First-principles data

r2SCAN+rVV10 run on BiSbTe3 in R3m, freestanding sheet, 3L (remark: doubtful) finished: electron affinity (EA) = 4.46 eV
GFN1-xTB (tight binding) run on CGeSi2 in P-4m2, neutral Si antisite on the C site (SiC), cell size N_atoms = 32 finished: DOS near EF (about ±0.4 eV) = 0.108 states/eV per atom
PW91 run on Co2NiSi6 in I4/mmm, (100) face, slab thickness = 7.5 Å (remark: doubtful: it includes the strain energy of another functional's geometry) finished: surface formation energy = 1.50 J m-2
RPBE run on CoFe2Mn2 in C2/m, (100) face, slab thickness = 17.2 Å finished: DOS near EF (about ±0.2 eV) = 1.165 states/eV per atom, degree of spin polarisation around EF = 24.83 %, largest local magnetic moment (spin contribution) = 3.348 μB